## PaTeI2 in Cm, no. 8
r2SCAN+rVV10 results
total magnetic moment per atom: 0.25 μ_B/atom

## La2NiIn intermetallic in P4/mmm, no. 123
r²SCAN results
volume per atom: 26.3 A^3/atom

## TaNbSi2P2 in P4mm, no. 99
r²SCAN results
volume per atom: 15.1 A^3/atom

## Ac3ONSe2 in C2/m, no. 12
r2SCAN+rVV10 results
closest Ac–N contact distance: 2.32 Å
closest Ac–O contact distance: 2.52 Å
closest Ac–Se contact distance: 3.08 Å

## CaHgF6 (calcium mercury fluoride) in R-3, no. 148
r²SCAN results
calculated direct gap E_g^dir: 1.78 eV
calculated band gap with SOC: 1.05 eV

## dibismuth tricarbonate (Bi2(CO3)3) in I213, no. 199
r2SCAN shifted to the HSE06 gap results
refractive index in the long-wavelength limit: 1.83
ε_inf: 3.35
refractive index at 589 nm: 1.87
Abbe number: 29
absorption threshold for vertical transitions at α = 1 μm⁻¹: 5.26 eV
calculated optical absorption onset relative to E_g: 0.09 eV

## Hf2V3Fe intermetallic in R-3m, no. 166
r²SCAN results
N(E_F) including spin-orbit coupling: 0.95 per eV per atom
cohesion energy calculated with SO coupling: 5.19 eV atom⁻¹

## Co2PtS4 in Fd-3m
r²SCAN results
ΔE_f: -0.46 eV atom⁻¹

## Y4Ir2Au in R-3m
r²SCAN results
free-carrier plasma energy without interband screening: 4.25 eV
unscreened plasma energy (minimum over polarisation directions): 4.02 eV
lowest-energy plasmon: 11.69 eV
plasmonic quality factor −ε_1/ε_2 at 633 nm: 0.02
absorptance averaged over the solar spectrum in the opaque limit: 47 %
visible light transmission (VLT) through a 10 nm film: 34 %

## Li2UPu3S6 (lithium uranium plutonium sulfide) in C2/m, no. 12
HSE results
calculated band gap: 0.00 eV

## AgAl2O2(AsO4) in C2/c, no. 15
r²SCAN results
calculated direct gap E_g^dir: 2.66 eV

## Ba2Pd6CuSi in C2/m
r²SCAN results
elastic constant C11: 123 GPa
elastic constant C12: 66.1 GPa
elastic constant C13: 62.1 GPa
elastic constant C22: 125 GPa
elastic constant C23: 63.0 GPa
elastic constant C33: 114 GPa

## CeRh2Ge2 (cerium rhodium germanide) in I4/mmm, no. 139
r²SCAN results
PDOS(E_F) of cerium 5d orbitals per eV per atom of Ce: 0.79
PDOS(E_F) of cerium 4f orbitals per eV per atom of Ce: 1.01
PDOS(E_F) of rhodium 4d orbitals per eV per atom of Rh: 0.61
PDOS(E_F) of germanium 4s orbitals per eV per atom of Ge: 0.021
PDOS(E_F) of germanium 4p orbitals per eV per atom of Ge: 0.30

## SrAuAl3 intermetallic in I4mm, no. 107
r²SCAN results
modulus of elasticity in shear: 41.3 GPa
Young's modulus: 104 GPa
Poisson's ratio ν: 0.26
crystallographic density D_x: 5.67 g/cm³
bulk modulus: 73.2 GPa
universal anisotropy factor A_U: 0.35

## CrAmCmHfO6 in F-43m, no. 216
r2SCAN+U results
absolute value of the spin moment μ_S at the Cr site (SOC included): 2.33 μ_B
absolute value of the spin moment μ_S at the Am site (SOC included): 6.21 μ_B
size of the spin moment μ_S per curium atom with spin-orbit interaction included: 6.43 μ_B
total spin magnetization with SOC: 2.98 μB per formula unit

## Rb2NbS3 (rubidium niobium sulfide) in P-1, no. 2
r2SCAN+rVV10 results
hole effective mass m_h* at 4° from [100]: 2.4 m0
hole effective mass at 20° from the normal to the ac plane: 11 m0
effective hole mass 18° away from the [1−1−1] direction: 27 m0

## TiPd5Al intermetallic in P4/mmm, no. 123
r²SCAN results
PDOS(E_F) of titanium 3d orbitals per eV per atom of Ti: 0.48
PDOS(E_F) of palladium 4d orbitals per eV per atom of Pd: 0.057
PDOS(E_F) of aluminum 3p orbitals per eV per atom of Al: 0.16

## CrNbF6 (chromium niobium fluoride) in I4/mmm, no. 139
r2SCAN+U results
density-of-states mass of conduction electrons: 32 m0
effective density of states for electrons at room temperature: 4.5e+21 cm⁻³
energy separation to the next conduction band of the same spin: 0.00 eV
effective mass (holes): 6.9 m0
hole density-of-states effective mass: 7.8 m0
VB effective density of states at room temperature: 5.4e+20 cm⁻³

## MnTaTe5 in Cmcm
r2SCAN+rVV10 results
largest on-site spin moment (sphere-integrated): 3.57 μ_B
total energy of the lowest non-AM ordering minus that of the lowest AM ordering: -5.9 meV per magnetic atom

## La5NiAu2 intermetallic in Pbam, no. 55
r²SCAN results
ε″ (interband, 0.5 eV): 98
ε″ (interband, 0.75 eV): 63
ε″ (interband, 1 eV): 41
ε″ (interband, 1.25 eV): 30
ε″ (interband, 1.5 eV): 25
ε″ (interband, 2 eV): 18

## Li4PdPuO6 in C2
r²SCAN results
closest Li–O contact distance: 1.99 Å
closest Pd–O contact distance: 2.04 Å
closest Pu–O contact distance: 2.17 Å

## K2HgSiS4 in C2, no. 5
r2SCAN+rVV10 results
m_e* (9° from c*): 0.49 m0
m_e* (9° from [100]): 1.3 m0
electron effective mass m_e* along the b direction: 1.6 m0

## MgNiB4 (magnesium nickel boride) in Cmmm, no. 65
r²SCAN results
R at λ = 450 nm: 40 %
R at λ = 550 nm: 41 %
R at λ = 633 nm: 40 %
R at λ = 650 nm: 40 %

## K2NpBr6 (potassium neptunium bromide) in P-31m, no. 162
r2SCAN+rVV10 results
calculated direct gap E_g^dir: 1.70 eV
calculated band gap with SOC: 1.47 eV